Task: estimate the r2SCAN+rVV10 result for the (001) surface of LiCdBS3 [Cc].
Answer: γ<sub>surf</sub> 0.37 J m⁻²

Q: What does r2SCAN+rVV10 give for a (10-10)-oriented TiMo<sub>2</sub> surface [P-3m1, No. 164]?
A: The γ<sub>surf</sub> is 3.18 J m⁻².

Q: What does DFT-HSE06 give for Ag<sub>2</sub>MgGeTe<sub>4</sub> [Pc, No. 7]?
A: The heat of formation is -0.38 eV/atom.

Q: What does DFT-r2SCAN give for VRuRh<sub>6</sub>Ir [Fmm2, No. 42]?
A: The theoretical bandgap energy is 0.00 eV.